Crystal	Case	Functional	Result
fourth transition state in the aqueous cleavage of the Si-O bond of SiF3-OSiH3 (a cluster model of SiO2) by F⁻ with NH4⁺	3 further explicit waters, etchant at 1 mol/L, its parts already together, associative path; at this point: Si-O breaks	ωB97M-V/SMD//B3LYP-D4	Si-O Wiberg bond order (bond to the leaving group) 0.08; q_IAO(central Si) 2.03 e; IAO-derived partial atomic charge on the O being displaced -0.90 e
the second intermediate in the aqueous cleavage of the Si-O bond of Si(OSiH3)2F-OSiH3 (a cluster model of SiO2) by HF2⁻	3 further explicit waters, etchant at 1 mol/L, associative path; at this point: adduct	ωB97M-V/SMD//B3LYP-D4	Si-O Wiberg bond order (bond to the leaving group) 0.37; q_IAO(central Si) 1.92 e; IAO-derived partial atomic charge on the O being displaced -0.84 e
first transition state in the aqueous cleavage of the Si-O bond of Si(CH3)2(CH2OC(O)(C(CH3)(=CH2)))-OCH3 by acid hydrolysis with H3O⁺	3 further explicit waters, etchant at 1 mol/L, associative path; at this point: Si-O forms and H transfer	ωB97M-V/SMD//B3LYP-D4	Si-O Wiberg bond order (bond to the leaving group) 0.49; q_IAO(central Si) 1.49 e; IAO-derived partial atomic charge on the O being displaced -0.57 e; Wiberg bond order of the Si–O bond being formed 0.18
third transition state in the aqueous cleavage of the Si-O bond of SiF3-OSO2OH (a cluster model of SiO2 in sulfuric acid) by water	3 further explicit waters, in pure water, associative path; at this point: Si-O breaks	ωB97M-V/SMD//B3LYP-D4	Si-O Wiberg bond order (bond to the leaving group) 0.26; q_IAO(central Si) 2.05 e; IAO-derived partial atomic charge on the O being displaced -0.96 e